DFT results

[PBEsol] Mg3ZnSn2O8 (Imm2), neutral missing O atom (next to 3 Mg and 1 Sn), vs. pure elements, 28 atoms/cell: formation energy = 4.70 eV
[PBEsol] CaNiGa4 (Pmma), neutral interstitial Ca, vs. pure elements, 24 atoms/cell (remark: doubtful): formation energy = 3.23 eV
[LAK] Sc2Rh5AlB2 (P4/mbm), neutral missing Sc atom, vs. pure elements, 40 atoms/cell (remark: doubtful: it includes the strain energy of another functional's geometry): formation energy = 3.22 eV
[r2SCAN] Cd3ZnSe2Te2 (R3m), neutral Se vacancy (site 1 of 2), 32-atom cell, from the pure elements: formation energy = 3.30 eV
[PBEsol] Zr3Pd2Zn7 (C2/m), neutral missing Zr atom (15-fold site), vs. pure elements, 36 atoms/cell: formation energy = 1.60 eV
[SevenNet-0 (machine-learned potential)] LuScB2O6 (R-3), neutral missing O atom, vs. pure elements, 40 atoms/cell: formation energy = 6.75 eV
[SOGGA] Y8CGe3Te4 (R-3m), neutral missing Te atom (site 1 of 2), vs. pure elements, 32 atoms/cell (remark: doubtful: it includes the strain energy of another functional's geometry): formation energy = 2.49 eV
[r2SCAN] Ni9CuSi2 (P4/mmm), neutral missing Ni atom (site 2 of 4), vs. pure elements, 48 atoms/cell (remark: doubtful): formation energy = 1.51 eV
[PBEsol] ScSbSe2Te, neutral Se vacancy (next to 2 Sb and 1 Sc) in a sheet, 30-atom cell, from the pure elements: formation energy = 2.15 eV
[r2SCAN] RbScHgBr6 (P312), neutral missing Br atom, vs. pure elements, 27 atoms/cell: formation energy = 2.28 eV
[MACE-MPA-0 (machine-learned potential)] VCo8 (I4/mmm), neutral Co vacancy (next to 11 Co and 1 V), 27-atom cell, V-rich: formation energy = 1.86 eV
[optPBE-vdW] PtCuPS2 (Cmc2_1), neutral Cu on the Pt site, vs. pure elements, 30 atoms/cell (remark: doubtful: it includes the strain energy of another functional's geometry): formation energy = 1.90 eV
[BEEF-vdW] CrPd2Au (P4/mmm), neutral Cr vacancy, 32-atom cell, from the pure elements (remark: doubtful: it includes the strain energy of another functional's geometry): formation energy = 0.84 eV
[r2SCAN] Sn4S3SeTe4 (Cm), neutral Sn vacancy (site 3 of 3), 48-atom cell, from the pure elements: formation energy = 0.96 eV
[MS0] Zr2S3 (P-31c), neutral Zr interstitial, 40-atom cell, Zr-rich (remark: doubtful: it includes the strain energy of another functional's geometry): formation energy = -0.36 eV
[r2SCAN] MgCd5Te6 (P2), neutral Cd on the Te site (next to 4 Cd), vs. pure elements, 24 atoms/cell: formation energy = 3.09 eV
[PBEsol] KSO4 (P-1), neutral missing O atom (site 1 of 4), vs. pure elements, 24 atoms/cell: formation energy = -0.34 eV
[PBEsol] HfPd4In3 (I4/mmm), neutral missing Pd atom, vs. pure elements, 32 atoms/cell: formation energy = 1.34 eV
[PBEsol] Pt2Au2Cu3 (P-1), neutral Pt-on-Cu antisite (next to 4 Au, 6 Cu and 2 Pt), 28-atom cell, from the pure elements: formation energy = 0.16 eV
[PBEsol] Fe5PtPdNi (Pmm2), neutral missing Pd atom, vs. pure elements, 32 atoms/cell: formation energy = 2.53 eV
[r2SCAN] FeRh4CuGa2 (P4/mmm), neutral missing Rh atom, vs. pure elements, 32 atoms/cell: formation energy = 1.50 eV
[PBEsol] Pb4Cd2Se5Te (P-3m1), neutral Pb vacancy (site 2 of 2), 36-atom cell, from the pure elements: formation energy = 1.86 eV
[HSE06] Pt5Al (P-62m), neutral interstitial H, supercell size: 36 atoms, chemical potential limit: Al-rich (remark: doubtful: it includes the strain energy of another functional's geometry): formation energy = 0.49 eV
[BEEF-vdW] TaNbP2 (Pc), neutral missing P atom (next to 1 Nb and 5 Ta), vs. pure elements, 32 atoms/cell (remark: doubtful: it includes the strain energy of another functional's geometry): formation energy = 4.28 eV